First-principles data

Formula	Space group	Theory	Mean atomic volume [Å3/atom]
W2Cs3Br9	#160	r²SCAN	34.2